Be2GeO4 (R-3), temperature: 300
functional: Boltzmann equation in PET-MAD, on a structure that the potential relaxed and DFT didn't
off-diagonal fraction κ<sub>OD</sub>/κ<sub>L</sub> at 300 K (phonon Boltzmann transport, MLFF): 1.76 %
proportion of heat-carrying phonon scattering due to 4-phonon interactions at 300 K (Peierls-Boltzmann equation, machine-learning force field): 2.4 %
Λ at κ<sub>cum</sub>/κ<sub>L</sub> = 0.5 (MLP-based phonon BTE, 300 K): 242.4 nm
κ<sub>L</sub> along a at 300 K (MLIP, BTE): 26.03 W/(m·K)
BTE-calculated LTC along the b axis at 300 K using a machine-learning force field (MLFF): 26.03 W/(m·K)
κ<sub>L</sub>,c(300 K) from MLIP + phonon BTE: 39.94 W/(m·K)

CuISeTe (P2<sub>1</sub>/c), temperature: 300
functional: Boltzmann equation in PET-MAD, on a structure that the potential relaxed and DFT didn't
off-diagonal fraction κ<sub>OD</sub>/κ<sub>L</sub> at 300 K (phonon Boltzmann transport, MLFF): 6.33 %
proportion of heat-carrying phonon scattering due to 4-phonon interactions at 300 K (Peierls-Boltzmann equation, machine-learning force field): 10.6 %
Λ at κ<sub>cum</sub>/κ<sub>L</sub> = 0.5 (MLP-based phonon BTE, 300 K): 18.1 nm
κ<sub>L</sub> along a at 300 K (MLIP, BTE): 1.27 W/(m·K)
BTE-calculated LTC along the b axis at 300 K using a machine-learning force field (MLFF): 1.22 W/(m·K)
κ<sub>L</sub>,c(300 K) from MLIP + phonon BTE: 0.53 W/(m·K)

CaPtO2 (C2/m), temperature: 300
functional: Boltzmann equation in PET-MAD, on a structure that the potential relaxed and DFT didn't
off-diagonal fraction κ<sub>OD</sub>/κ<sub>L</sub> at 300 K (phonon Boltzmann transport, MLFF): 0.63 %
proportion of heat-carrying phonon scattering due to 4-phonon interactions at 300 K (Peierls-Boltzmann equation, machine-learning force field): 6.7 %
Λ at κ<sub>cum</sub>/κ<sub>L</sub> = 0.5 (MLP-based phonon BTE, 300 K): 46.7 nm
κ<sub>L</sub> along a at 300 K (MLIP, BTE): 8.72 W/(m·K)
BTE-calculated LTC along the b axis at 300 K using a machine-learning force field (MLFF): 40.43 W/(m·K)
κ<sub>L</sub>,c(300 K) from MLIP + phonon BTE: 10.31 W/(m·K)

MnNi<sub>6</sub>O<sub>8</sub> (Fm-3m), temperature: 300
functional: Boltzmann equation in PET-OMat, on a structure that the potential relaxed and DFT didn't
off-diagonal fraction κ<sub>OD</sub>/κ<sub>L</sub> at 300 K (phonon Boltzmann transport, MLFF): 3.64 %
proportion of heat-carrying phonon scattering due to 4-phonon interactions at 300 K (Peierls-Boltzmann equation, machine-learning force field): 5.2 %
Λ at κ<sub>cum</sub>/κ<sub>L</sub> = 0.5 (MLP-based phonon BTE, 300 K): 73.6 nm
κ<sub>L</sub> along a at 300 K (MLIP, BTE): 13.18 W/(m·K)
BTE-calculated LTC along the b axis at 300 K using a machine-learning force field (MLFF): 13.18 W/(m·K)
κ<sub>L</sub>,c(300 K) from MLIP + phonon BTE: 13.18 W/(m·K)

Hf<sub>2</sub>N<sub>4</sub>Zr (C2/m), temperature: 300
functional: Boltzmann equation in PET-MAD, on a structure that the potential relaxed and DFT didn't
off-diagonal fraction κ<sub>OD</sub>/κ<sub>L</sub> at 300 K (phonon Boltzmann transport, MLFF): 2.18 %
proportion of heat-carrying phonon scattering due to 4-phonon interactions at 300 K (Peierls-Boltzmann equation, machine-learning force field): 4.8 %
Λ at κ<sub>cum</sub>/κ<sub>L</sub> = 0.5 (MLP-based phonon BTE, 300 K): 45.8 nm
κ<sub>L</sub> along a at 300 K (MLIP, BTE): 10.38 W/(m·K)
BTE-calculated LTC along the b axis at 300 K using a machine-learning force field (MLFF): 15.85 W/(m·K)
κ<sub>L</sub>,c(300 K) from MLIP + phonon BTE: 11.72 W/(m·K)

OSi<sub>8</sub>Y (R-3m), temperature: 300
functional: Boltzmann equation in PET-MAD, on a structure that the potential relaxed and DFT didn't
off-diagonal fraction κ<sub>OD</sub>/κ<sub>L</sub> at 300 K (phonon Boltzmann transport, MLFF): 2.60 %
proportion of heat-carrying phonon scattering due to 4-phonon interactions at 300 K (Peierls-Boltzmann equation, machine-learning force field): 6.5 %
Λ at κ<sub>cum</sub>/κ<sub>L</sub> = 0.5 (MLP-based phonon BTE, 300 K): 61.8 nm
κ<sub>L</sub> along a at 300 K (MLIP, BTE): 38.11 W/(m·K)
BTE-calculated LTC along the b axis at 300 K using a machine-learning force field (MLFF): 38.11 W/(m·K)
κ<sub>L</sub>,c(300 K) from MLIP + phonon BTE: 12.73 W/(m·K)

Cu2MgSnTe4 (I-4), temperature: 300
functional: Boltzmann equation in PET-MAD, on a structure that the potential relaxed and DFT didn't
off-diagonal fraction κ<sub>OD</sub>/κ<sub>L</sub> at 300 K (phonon Boltzmann transport, MLFF): 0.77 %
proportion of heat-carrying phonon scattering due to 4-phonon interactions at 300 K (Peierls-Boltzmann equation, machine-learning force field): 17.2 %
Λ at κ<sub>cum</sub>/κ<sub>L</sub> = 0.5 (MLP-based phonon BTE, 300 K): 162.3 nm
κ<sub>L</sub> along a at 300 K (MLIP, BTE): 7.76 W/(m·K)
BTE-calculated LTC along the b axis at 300 K using a machine-learning force field (MLFF): 7.76 W/(m·K)
κ<sub>L</sub>,c(300 K) from MLIP + phonon BTE: 7.35 W/(m·K)

O<sub>5</sub>V<sub>2</sub> (P4/n), temperature: 300
functional: Boltzmann equation in PET-MAD, on a structure that the potential relaxed and DFT didn't
off-diagonal fraction κ<sub>OD</sub>/κ<sub>L</sub> at 300 K (phonon Boltzmann transport, MLFF): 13.19 %
proportion of heat-carrying phonon scattering due to 4-phonon interactions at 300 K (Peierls-Boltzmann equation, machine-learning force field): 13.3 %
Λ at κ<sub>cum</sub>/κ<sub>L</sub> = 0.5 (MLP-based phonon BTE, 300 K): 13.8 nm
κ<sub>L</sub> along a at 300 K (MLIP, BTE): 4.95 W/(m·K)
BTE-calculated LTC along the b axis at 300 K using a machine-learning force field (MLFF): 4.95 W/(m·K)
κ<sub>L</sub>,c(300 K) from MLIP + phonon BTE: 1.42 W/(m·K)
measured: O5V2 (Pmmn): thermal conductivity = 4.4 W/(m K) (298 K)

O<sub>6</sub>PbPt<sub>2</sub> (Pbcn), temperature: 300, grain: 50
functional: Boltzmann equation in PET-MAD, on a structure that the potential relaxed and DFT didn't
off-diagonal fraction κ<sub>OD</sub>/κ<sub>L</sub> at 300 K (phonon Boltzmann transport, MLFF): 3.42 %
proportion of heat-carrying phonon scattering due to 4-phonon interactions at 300 K (Peierls-Boltzmann equation, machine-learning force field): 4.0 %
Λ at κ<sub>cum</sub>/κ<sub>L</sub> = 0.5 (MLP-based phonon BTE, 300 K): 71.1 nm
κ<sub>L</sub> along a at 300 K (MLIP, BTE): 9.73 W/(m·K)
BTE-calculated LTC along the b axis at 300 K using a machine-learning force field (MLFF): 9.48 W/(m·K)
κ<sub>L</sub>,c(300 K) from MLIP + phonon BTE: 10.82 W/(m·K)

BaO<sub>3</sub>Pt (P6<sub>3</sub>cm), temperature: 300
functional: Boltzmann equation in PET-MAD, on a structure that the potential relaxed and DFT didn't
off-diagonal fraction κ<sub>OD</sub>/κ<sub>L</sub> at 300 K (phonon Boltzmann transport, MLFF): 4.28 %
proportion of heat-carrying phonon scattering due to 4-phonon interactions at 300 K (Peierls-Boltzmann equation, machine-learning force field): 4.2 %
Λ at κ<sub>cum</sub>/κ<sub>L</sub> = 0.5 (MLP-based phonon BTE, 300 K): 26.6 nm
κ<sub>L</sub> along a at 300 K (MLIP, BTE): 2.26 W/(m·K)
BTE-calculated LTC along the b axis at 300 K using a machine-learning force field (MLFF): 2.26 W/(m·K)
κ<sub>L</sub>,c(300 K) from MLIP + phonon BTE: 26.11 W/(m·K)

LiO<sub>2</sub>V (R-3m), temperature: 300
functional: Boltzmann equation in PET-OMat, on a structure that the potential relaxed and DFT didn't
off-diagonal fraction κ<sub>OD</sub>/κ<sub>L</sub> at 300 K (phonon Boltzmann transport, MLFF): 8.96 %
proportion of heat-carrying phonon scattering due to 4-phonon interactions at 300 K (Peierls-Boltzmann equation, machine-learning force field): 23.0 %
Λ at κ<sub>cum</sub>/κ<sub>L</sub> = 0.5 (MLP-based phonon BTE, 300 K): 6.7 nm
κ<sub>L</sub> along a at 300 K (MLIP, BTE): 6.81 W/(m·K)
BTE-calculated LTC along the b axis at 300 K using a machine-learning force field (MLFF): 6.81 W/(m·K)
κ<sub>L</sub>,c(300 K) from MLIP + phonon BTE: 3.19 W/(m·K)

NaCuO2 (Pnnm), temperature: 300
functional: Boltzmann equation in PET-MAD, on a structure that the potential relaxed and DFT didn't
off-diagonal fraction κ<sub>OD</sub>/κ<sub>L</sub> at 300 K (phonon Boltzmann transport, MLFF): 2.24 %
proportion of heat-carrying phonon scattering due to 4-phonon interactions at 300 K (Peierls-Boltzmann equation, machine-learning force field): 8.9 %
Λ at κ<sub>cum</sub>/κ<sub>L</sub> = 0.5 (MLP-based phonon BTE, 300 K): 15.6 nm
κ<sub>L</sub> along a at 300 K (MLIP, BTE): 4.23 W/(m·K)
BTE-calculated LTC along the b axis at 300 K using a machine-learning force field (MLFF): 5.16 W/(m·K)
κ<sub>L</sub>,c(300 K) from MLIP + phonon BTE: 30.05 W/(m·K)

LaSSe (P2<sub>1</sub>/c), temperature: 300
functional: Boltzmann equation in PET-MAD, on a structure that the potential relaxed and DFT didn't
off-diagonal fraction κ<sub>OD</sub>/κ<sub>L</sub> at 300 K (phonon Boltzmann transport, MLFF): 6.08 %
proportion of heat-carrying phonon scattering due to 4-phonon interactions at 300 K (Peierls-Boltzmann equation, machine-learning force field): 5.3 %
Λ at κ<sub>cum</sub>/κ<sub>L</sub> = 0.5 (MLP-based phonon BTE, 300 K): 17.1 nm
κ<sub>L</sub> along a at 300 K (MLIP, BTE): 2.18 W/(m·K)
BTE-calculated LTC along the b axis at 300 K using a machine-learning force field (MLFF): 2.50 W/(m·K)
κ<sub>L</sub>,c(300 K) from MLIP + phonon BTE: 2.29 W/(m·K)

Ca<sub>2</sub>Sb<sub>2</sub>Zn (Cmc2<sub>1</sub>), temperature: 300
functional: Boltzmann equation in PET-MAD, on a structure that the potential relaxed and DFT didn't
off-diagonal fraction κ<sub>OD</sub>/κ<sub>L</sub> at 300 K (phonon Boltzmann transport, MLFF): 16.90 %
proportion of heat-carrying phonon scattering due to 4-phonon interactions at 300 K (Peierls-Boltzmann equation, machine-learning force field): 16.1 %
Λ at κ<sub>cum</sub>/κ<sub>L</sub> = 0.5 (MLP-based phonon BTE, 300 K): 7.1 nm
κ<sub>L</sub> along a at 300 K (MLIP, BTE): 1.35 W/(m·K)
BTE-calculated LTC along the b axis at 300 K using a machine-learning force field (MLFF): 0.71 W/(m·K)
κ<sub>L</sub>,c(300 K) from MLIP + phonon BTE: 1.02 W/(m·K)

KO<sub>9</sub>V<sub>4</sub> (P4/n), temperature: 300
functional: Boltzmann equation in PET-OMat, on a structure that the potential relaxed and DFT didn't
off-diagonal fraction κ<sub>OD</sub>/κ<sub>L</sub> at 300 K (phonon Boltzmann transport, MLFF): 19.11 %
proportion of heat-carrying phonon scattering due to 4-phonon interactions at 300 K (Peierls-Boltzmann equation, machine-learning force field): 12.8 %
Λ at κ<sub>cum</sub>/κ<sub>L</sub> = 0.5 (MLP-based phonon BTE, 300 K): 4.8 nm
κ<sub>L</sub> along a at 300 K (MLIP, BTE): 2.19 W/(m·K)
BTE-calculated LTC along the b axis at 300 K using a machine-learning force field (MLFF): 2.19 W/(m·K)
κ<sub>L</sub>,c(300 K) from MLIP + phonon BTE: 0.49 W/(m·K)

Ag<sub>3</sub>Au<sub>3</sub>Ga<sub>4</sub>In<sub>2</sub>O<sub>12</sub> (P-62m), temperature: 300, grain: 50
functional: Boltzmann equation in PET-MAD, on a structure that the potential relaxed and DFT didn't
off-diagonal fraction κ<sub>OD</sub>/κ<sub>L</sub> at 300 K (phonon Boltzmann transport, MLFF): 3.73 %
proportion of heat-carrying phonon scattering due to 4-phonon interactions at 300 K (Peierls-Boltzmann equation, machine-learning force field): 13.3 %
Λ at κ<sub>cum</sub>/κ<sub>L</sub> = 0.5 (MLP-based phonon BTE, 300 K): 66.5 nm
κ<sub>L</sub> along a at 300 K (MLIP, BTE): 10.77 W/(m·K)
BTE-calculated LTC along the b axis at 300 K using a machine-learning force field (MLFF): 10.77 W/(m·K)
κ<sub>L</sub>,c(300 K) from MLIP + phonon BTE: 10.94 W/(m·K)

Ca<sub>2</sub>LaO<sub>6</sub>Sb (P2<sub>1</sub>), temperature: 300
functional: Boltzmann equation in PET-MAD, on a structure that the potential relaxed and DFT didn't
off-diagonal fraction κ<sub>OD</sub>/κ<sub>L</sub> at 300 K (phonon Boltzmann transport, MLFF): 20.79 %
proportion of heat-carrying phonon scattering due to 4-phonon interactions at 300 K (Peierls-Boltzmann equation, machine-learning force field): 12.5 %
Λ at κ<sub>cum</sub>/κ<sub>L</sub> = 0.5 (MLP-based phonon BTE, 300 K): 22.8 nm
κ<sub>L</sub> along a at 300 K (MLIP, BTE): 2.32 W/(m·K)
BTE-calculated LTC along the b axis at 300 K using a machine-learning force field (MLFF): 2.21 W/(m·K)
κ<sub>L</sub>,c(300 K) from MLIP + phonon BTE: 2.20 W/(m·K)

half-Heusler NiSnZr (F-43m), temperature: 300
functional: Boltzmann equation in PET-MAD, on a structure that the potential relaxed and DFT didn't
off-diagonal fraction κ<sub>OD</sub>/κ<sub>L</sub> at 300 K (phonon Boltzmann transport, MLFF): 0.85 %
proportion of heat-carrying phonon scattering due to 4-phonon interactions at 300 K (Peierls-Boltzmann equation, machine-learning force field): 3.8 %
Λ at κ<sub>cum</sub>/κ<sub>L</sub> = 0.5 (MLP-based phonon BTE, 300 K): 35.6 nm
κ<sub>L</sub> along a at 300 K (MLIP, BTE): 14.30 W/(m·K)
BTE-calculated LTC along the b axis at 300 K using a machine-learning force field (MLFF): 14.30 W/(m·K)
κ<sub>L</sub>,c(300 K) from MLIP + phonon BTE: 14.30 W/(m·K)
measured: thermal conductivity = 11.14 W/(m K) (half-Heusler, 298 K), thermal conductivity = 9 W/(m K) (half-Heusler, MgAgAs type, 298 K)

CaMgS2 (R-3m), temperature: 300
functional: Boltzmann equation in PET-MAD, on a structure that the potential relaxed and DFT didn't
off-diagonal fraction κ<sub>OD</sub>/κ<sub>L</sub> at 300 K (phonon Boltzmann transport, MLFF): 2.41 %
proportion of heat-carrying phonon scattering due to 4-phonon interactions at 300 K (Peierls-Boltzmann equation, machine-learning force field): 17.6 %
Λ at κ<sub>cum</sub>/κ<sub>L</sub> = 0.5 (MLP-based phonon BTE, 300 K): 14.8 nm
κ<sub>L</sub> along a at 300 K (MLIP, BTE): 9.28 W/(m·K)
BTE-calculated LTC along the b axis at 300 K using a machine-learning force field (MLFF): 9.28 W/(m·K)
κ<sub>L</sub>,c(300 K) from MLIP + phonon BTE: 11.19 W/(m·K)

Mg<sub>2</sub>Mo<sub>3</sub>O<sub>12</sub>Sr (R-3c), temperature: 300
functional: Boltzmann equation in PET-MAD, on a structure that the potential relaxed and DFT didn't
off-diagonal fraction κ<sub>OD</sub>/κ<sub>L</sub> at 300 K (phonon Boltzmann transport, MLFF): 49.93 %
proportion of heat-carrying phonon scattering due to 4-phonon interactions at 300 K (Peierls-Boltzmann equation, machine-learning force field): 28.1 %
Λ at κ<sub>cum</sub>/κ<sub>L</sub> = 0.5 (MLP-based phonon BTE, 300 K): 2.2 nm
κ<sub>L</sub> along a at 300 K (MLIP, BTE): 1.14 W/(m·K)
BTE-calculated LTC along the b axis at 300 K using a machine-learning force field (MLFF): 1.14 W/(m·K)
κ<sub>L</sub>,c(300 K) from MLIP + phonon BTE: 1.14 W/(m·K)

NaLi2BaYCd2Sb4 (P21/m), temperature: 300
functional: Boltzmann equation in PET-MAD, on a structure that the potential relaxed and DFT didn't
off-diagonal fraction κ<sub>OD</sub>/κ<sub>L</sub> at 300 K (phonon Boltzmann transport, MLFF): 9.88 %
proportion of heat-carrying phonon scattering due to 4-phonon interactions at 300 K (Peierls-Boltzmann equation, machine-learning force field): 6.2 %
Λ at κ<sub>cum</sub>/κ<sub>L</sub> = 0.5 (MLP-based phonon BTE, 300 K): 34.5 nm
κ<sub>L</sub> along a at 300 K (MLIP, BTE): 1.49 W/(m·K)
BTE-calculated LTC along the b axis at 300 K using a machine-learning force field (MLFF): 1.84 W/(m·K)
κ<sub>L</sub>,c(300 K) from MLIP + phonon BTE: 1.37 W/(m·K)

F<sub>6</sub>O<sub>8</sub>SnV<sub>6</sub> (C2/m), temperature: 300
functional: Boltzmann equation in PET-OMat, on a structure that the potential relaxed and DFT didn't
off-diagonal fraction κ<sub>OD</sub>/κ<sub>L</sub> at 300 K (phonon Boltzmann transport, MLFF): 5.12 %
proportion of heat-carrying phonon scattering due to 4-phonon interactions at 300 K (Peierls-Boltzmann equation, machine-learning force field): 4.6 %
Λ at κ<sub>cum</sub>/κ<sub>L</sub> = 0.5 (MLP-based phonon BTE, 300 K): 19.7 nm
κ<sub>L</sub> along a at 300 K (MLIP, BTE): 4.12 W/(m·K)
BTE-calculated LTC along the b axis at 300 K using a machine-learning force field (MLFF): 17.32 W/(m·K)
κ<sub>L</sub>,c(300 K) from MLIP + phonon BTE: 4.25 W/(m·K)

ordered Ba<sub>0.5</sub>Sr<sub>0.5</sub>Te (P-3m1), temperature: 300
functional: Boltzmann equation in PET-MAD, on a structure that the potential relaxed and DFT didn't
off-diagonal fraction κ<sub>OD</sub>/κ<sub>L</sub> at 300 K (phonon Boltzmann transport, MLFF): 7.03 %
proportion of heat-carrying phonon scattering due to 4-phonon interactions at 300 K (Peierls-Boltzmann equation, machine-learning force field): 16.0 %
Λ at κ<sub>cum</sub>/κ<sub>L</sub> = 0.5 (MLP-based phonon BTE, 300 K): 23.5 nm
κ<sub>L</sub> along a at 300 K (MLIP, BTE): 4.94 W/(m·K)
BTE-calculated LTC along the b axis at 300 K using a machine-learning force field (MLFF): 4.94 W/(m·K)
κ<sub>L</sub>,c(300 K) from MLIP + phonon BTE: 4.99 W/(m·K)

Sr2TiGeO6 (Fm-3m), temperature: 300, grain: 20
functional: Boltzmann equation in PET-MAD, on a structure that the potential relaxed and DFT didn't
off-diagonal fraction κ<sub>OD</sub>/κ<sub>L</sub> at 300 K (phonon Boltzmann transport, MLFF): 8.36 %
proportion of heat-carrying phonon scattering due to 4-phonon interactions at 300 K (Peierls-Boltzmann equation, machine-learning force field): 12.0 %
Λ at κ<sub>cum</sub>/κ<sub>L</sub> = 0.5 (MLP-based phonon BTE, 300 K): 8.7 nm
κ<sub>L</sub> along a at 300 K (MLIP, BTE): 10.18 W/(m·K)
BTE-calculated LTC along the b axis at 300 K using a machine-learning force field (MLFF): 10.18 W/(m·K)
κ<sub>L</sub>,c(300 K) from MLIP + phonon BTE: 10.18 W/(m·K)

Ba₃LaAlGeO₈ (Pc, monoclinic), temperature: 300
functional: Boltzmann equation in PET-MAD, on a structure that the potential relaxed and DFT didn't
off-diagonal fraction κ<sub>OD</sub>/κ<sub>L</sub> at 300 K (phonon Boltzmann transport, MLFF): 33.19 %
proportion of heat-carrying phonon scattering due to 4-phonon interactions at 300 K (Peierls-Boltzmann equation, machine-learning force field): 8.5 %
Λ at κ<sub>cum</sub>/κ<sub>L</sub> = 0.5 (MLP-based phonon BTE, 300 K): 10.8 nm
κ<sub>L</sub> along a at 300 K (MLIP, BTE): 1.20 W/(m·K)
BTE-calculated LTC along the b axis at 300 K using a machine-learning force field (MLFF): 1.39 W/(m·K)
κ<sub>L</sub>,c(300 K) from MLIP + phonon BTE: 1.14 W/(m·K)

O<sub>4</sub>SnZr (P2/c), temperature: 300, grain: 20
functional: Boltzmann equation in PET-MAD, on a structure that the potential relaxed and DFT didn't
off-diagonal fraction κ<sub>OD</sub>/κ<sub>L</sub> at 300 K (phonon Boltzmann transport, MLFF): 3.17 %
proportion of heat-carrying phonon scattering due to 4-phonon interactions at 300 K (Peierls-Boltzmann equation, machine-learning force field): 2.5 %
Λ at κ<sub>cum</sub>/κ<sub>L</sub> = 0.5 (MLP-based phonon BTE, 300 K): 40.4 nm
κ<sub>L</sub> along a at 300 K (MLIP, BTE): 13.15 W/(m·K)
BTE-calculated LTC along the b axis at 300 K using a machine-learning force field (MLFF): 9.27 W/(m·K)
κ<sub>L</sub>,c(300 K) from MLIP + phonon BTE: 13.23 W/(m·K)

PbInSeI (R3m), temperature: 300
functional: Boltzmann equation in PET-MAD, on a structure that the potential relaxed and DFT didn't
off-diagonal fraction κ<sub>OD</sub>/κ<sub>L</sub> at 300 K (phonon Boltzmann transport, MLFF): 17.00 %
proportion of heat-carrying phonon scattering due to 4-phonon interactions at 300 K (Peierls-Boltzmann equation, machine-learning force field): 12.0 %
Λ at κ<sub>cum</sub>/κ<sub>L</sub> = 0.5 (MLP-based phonon BTE, 300 K): 8.3 nm
κ<sub>L</sub> along a at 300 K (MLIP, BTE): 0.76 W/(m·K)
BTE-calculated LTC along the b axis at 300 K using a machine-learning force field (MLFF): 0.76 W/(m·K)
κ<sub>L</sub>,c(300 K) from MLIP + phonon BTE: 0.61 W/(m·K)

CuGaHg<sub>2</sub>Te<sub>4</sub> (I-42m), temperature: 300
functional: Boltzmann equation in PET-MAD, on a structure that the potential relaxed and DFT didn't
off-diagonal fraction κ<sub>OD</sub>/κ<sub>L</sub> at 300 K (phonon Boltzmann transport, MLFF): 5.51 %
proportion of heat-carrying phonon scattering due to 4-phonon interactions at 300 K (Peierls-Boltzmann equation, machine-learning force field): 32.1 %
Λ at κ<sub>cum</sub>/κ<sub>L</sub> = 0.5 (MLP-based phonon BTE, 300 K): 32.1 nm
κ<sub>L</sub> along a at 300 K (MLIP, BTE): 1.59 W/(m·K)
BTE-calculated LTC along the b axis at 300 K using a machine-learning force field (MLFF): 1.59 W/(m·K)
κ<sub>L</sub>,c(300 K) from MLIP + phonon BTE: 1.02 W/(m·K)

Li2BeSiS4 (I-4), temperature: 300
functional: Boltzmann equation in PET-MAD, on a structure that the potential relaxed and DFT didn't
off-diagonal fraction κ<sub>OD</sub>/κ<sub>L</sub> at 300 K (phonon Boltzmann transport, MLFF): 2.10 %
proportion of heat-carrying phonon scattering due to 4-phonon interactions at 300 K (Peierls-Boltzmann equation, machine-learning force field): 7.4 %
Λ at κ<sub>cum</sub>/κ<sub>L</sub> = 0.5 (MLP-based phonon BTE, 300 K): 86.6 nm
κ<sub>L</sub> along a at 300 K (MLIP, BTE): 13.56 W/(m·K)
BTE-calculated LTC along the b axis at 300 K using a machine-learning force field (MLFF): 13.56 W/(m·K)
κ<sub>L</sub>,c(300 K) from MLIP + phonon BTE: 12.64 W/(m·K)

Cu<sub>2</sub>GeHgS<sub>2</sub>Se<sub>2</sub> (Fmm2), temperature: 300
functional: Boltzmann equation in PET-MAD, on a structure that the potential relaxed and DFT didn't
off-diagonal fraction κ<sub>OD</sub>/κ<sub>L</sub> at 300 K (phonon Boltzmann transport, MLFF): 8.00 %
proportion of heat-carrying phonon scattering due to 4-phonon interactions at 300 K (Peierls-Boltzmann equation, machine-learning force field): 19.0 %
Λ at κ<sub>cum</sub>/κ<sub>L</sub> = 0.5 (MLP-based phonon BTE, 300 K): 37.2 nm
κ<sub>L</sub> along a at 300 K (MLIP, BTE): 1.49 W/(m·K)
BTE-calculated LTC along the b axis at 300 K using a machine-learning force field (MLFF): 1.49 W/(m·K)
κ<sub>L</sub>,c(300 K) from MLIP + phonon BTE: 1.29 W/(m·K)

ordered RuBeGe<sub>0.5</sub>Si<sub>0.5</sub> (P4mm), temperature: 300
functional: Boltzmann equation in PET-MAD, on a structure that the potential relaxed and DFT didn't
off-diagonal fraction κ<sub>OD</sub>/κ<sub>L</sub> at 300 K (phonon Boltzmann transport, MLFF): 0.54 %
proportion of heat-carrying phonon scattering due to 4-phonon interactions at 300 K (Peierls-Boltzmann equation, machine-learning force field): 4.3 %
Λ at κ<sub>cum</sub>/κ<sub>L</sub> = 0.5 (MLP-based phonon BTE, 300 K): 25.3 nm
κ<sub>L</sub> along a at 300 K (MLIP, BTE): 14.35 W/(m·K)
BTE-calculated LTC along the b axis at 300 K using a machine-learning force field (MLFF): 14.35 W/(m·K)
κ<sub>L</sub>,c(300 K) from MLIP + phonon BTE: 13.56 W/(m·K)

Y2Mo3O12 (C2/c), temperature: 300
functional: Boltzmann equation in PET-MAD, on a structure that the potential relaxed and DFT didn't
off-diagonal fraction κ<sub>OD</sub>/κ<sub>L</sub> at 300 K (phonon Boltzmann transport, MLFF): 41.00 %
proportion of heat-carrying phonon scattering due to 4-phonon interactions at 300 K (Peierls-Boltzmann equation, machine-learning force field): 9.0 %
Λ at κ<sub>cum</sub>/κ<sub>L</sub> = 0.5 (MLP-based phonon BTE, 300 K): 3.0 nm
κ<sub>L</sub> along a at 300 K (MLIP, BTE): 1.34 W/(m·K)
BTE-calculated LTC along the b axis at 300 K using a machine-learning force field (MLFF): 1.34 W/(m·K)
κ<sub>L</sub>,c(300 K) from MLIP + phonon BTE: 1.29 W/(m·K)